Calculations on the aqueous conversion of [Bi(C5H7O2)(H2O)6]²⁺ (dodecahedral, singlet, ligand bound by 2 carbonyl O) to [Bi(C5H7O2)(H2O)5]²⁺ (capped octahedral, singlet, ligand bound by 2 carbonyl O) (balanced by liquid water; ligand, in any protonation state: acetylacetonate) with ωB97M-V/SMD//B3LYP-D4 with 12 explicit outer waters and a learned potential's vibrations (remark: not checked against measurements; unsure by about 10 kJ/mol) yield a standard Gibbs energy change at 25 °C of 1.0 kJ/mol.
Calculations on gaseous IrOCl2⁺ (cation of: dichlorooxoiridium) with ωB97M-V//ωB97X-D3(BJ) yield a ground state multiplicity M of 1.
With HSE06 hybrid DFT, we obtain for a substitutional fluorine impurity (F_O) in amorphous In-Ga-Zn-O of composition In:Ga:Zn = 1:3:6 (mean over 3 sites with 3 Zn around the defect's anion, Fermi level at the conduction band minimum, against ½F2 and ½O2) (remark: a learned potential made the glass; not checked against measurements) an E_form, charge state +1 of -0.59 eV.
With scalar-relativistic PBE0, we obtain for a free pair of neutral neon atoms (zero of energy at infinitely separated atoms, lowest electronic state obtained) (remark: the same calculation in r2SCAN missed its lab check on noble gases' repulsion below 80 eV) an interaction energy at a separation of 1.4 Å of 5.967 eV, an interaction energy at a separation of 1.5 Å of 3.758 eV, an interaction energy at a separation of 1.6 Å of 2.366 eV, an interaction energy at a separation of 1.8 Å of 0.933 eV, an interaction energy at a separation of 2 Å of 0.361 eV and an interaction energy at a separation of 2.2 Å of 0.135 eV.